First-principles data

formula	symmetry	case	functional	remark	result
monoclinic CuNb2O6	P21/c	-	r2SCAN meta-GGA	-	first-neighbor distance r(Nb–O) 1.81 Å; first-neighbor distance r(Cu–O) 1.92 Å
CuInHfS4	Imma	In vacancy	HSE06 hybrid DFT	further charges may be stable	(-1/+1) level relative to the valence band maximum 0.56 eV; (-1/+1) level's depth below the conduction band minimum 0.74 eV; (-3/-1) level relative to the valence band maximum 0.60 eV; (-3/-1) level's depth below the conduction band minimum 0.70 eV
α-dicobalt silicide	-	Ga as a dilute alloying solute	r2SCAN meta-GGA	it replaces Si; with a chemical potential of -0.96 eV for the replaced atom	E$_{sol}$ relative to the pure solute element 0.19 eV
La6Pd13Zn4	Im-3m	dilute Ca solute	r2SCAN meta-GGA	it replaces La	solution energy at the solubility limit 0.03 eV; volume change of the host lattice -4.5 Å³ per solute atom
PdK$_2$Se$_2$	Immm, no. 71	(010) surface, Se-terminated, with K$_2$Pd beneath	r²SCAN+rVV10	-	surface relaxation Δz of the outer Se atoms (relative to the slab center, outward positive) -0.13 Å
IrAs$_{0.75}$P$_{2.25}$	Im$\bar{3}$, no. 204	randomly substituted solid solution	r2SCAN meta-GGA	-	mixing energy per atom (ΔE$_{mix}$) 24.3 meV atom⁻¹; regular-solution coefficient of the mixing energy 0.173 eV per shared site; mass density 7.77 g/cm^3; relative volume deviation from Vegard's law 0.1 %
α-quartz germania	P3$_1$21, no. 152	germanium vacancy	r2SCAN meta-GGA	v_Ge can rearrange into a lower defect	metastable (-1/0) level relative to the valence band maximum 2.69 eV; metastable (-2/-1) level relative to the valence band maximum 2.38 eV; metastable (-3/-2) level relative to the valence band maximum 3.89 eV
AgRbSe$_4$	P2$_1$2$_1$2$_1$, no. 19	selenium vacancy, Wyckoff position 4a (0.13, 0.68, 0.62)	r²SCAN+rVV10 with HSE06 band edges	further charges may be stable	300 K emission peak width (FWHM) for capture of a VBM hole by the -1 charge state 0.48 eV
wurtzite zinc telluride	-	indium-for-zinc substitution, growth conditions most conducive to defect formation	r²SCAN+rVV10 with HSE06 band edges	further charges may be stable	charge-state +1 formation energy (E$_F$ at the VB maximum) -0.53 eV; charge-state -1 formation energy (E$_F$ at the VB maximum) 2.86 eV
ordered Hf$_{0.5}$Zr$_{0.5}$O$_2$	P2$_1$, no. 4	arsenic-for-oxygen substitution, Wyckoff site 2a, (x, y, z) = (0.43, 0.14, 0.37), atomic chemical potentials minimizing the defect formation energy	r²SCAN with HSE06 band edges	further charges may be stable	formation energy ΔE$_f$ with the Fermi level at the center of the bandgap 4.83 eV
Ti$_x$Zn$_{1-x}$NiSb (x = 0.25)	F$\bar{4}$3m, no. 216	randomly substituted solid solution	r2SCAN meta-GGA	-	mixing energy per atom (ΔE$_{mix}$) -30.8 meV atom⁻¹; regular-solution coefficient of the mixing energy -0.492 eV per shared site; net spin magnetic moment per atom 0.00 μB per atom; mass density 7.83 g/cm^3; relative volume deviation from Vegard's law 0.2 %
6H-Ru$_2$YBa$_3$O$_9$	-	-	r2SCAN meta-GGA	-	volume 14.6 Å3/atom
monoclinic Sr2ZnBiP	P21/m	Sr vacancy, site 2e at 0.19 0.25 0.39, in the growth that favours it most	r²SCAN+rVV10 with HSE06 band edges	-	charge-state 0 formation energy (E$_F$ at the VB maximum) 2.89 eV; charge-state -1 formation energy (E$_F$ at the VB maximum) 2.89 eV; charge-state -2 formation energy (E$_F$ at the VB maximum) 2.92 eV
Mg$_6$SiO$_8$	Fm$\bar{3}$m, no. 225	(100) surface, O-terminated, with Mg$_4$O$_2$ beneath, from the bulk band edges	HSE06 hybrid DFT	-	E$_{vac}$ − E$_{VBM}$ 6.53 eV
CaFeO2	P-421m	(110) surface, ending in half a plane of Fe over O, from the bulk band edges	HSE06 hybrid DFT	-	electron affinity 2.78 eV
Ti$_2$Bi$_2$Sr$_2$OF$_2$	I4/mmm, no. 139	(001) surface, Bi-terminated, with Ti$_2$O beneath and, on the other side, Sr-terminated, with 2 F beneath	r2SCAN meta-GGA	-	avg. surface energy γ$_s$ 1.05 J/m^2; tensile surface stress averaged over both faces and all in-plane directions 1.2 N/m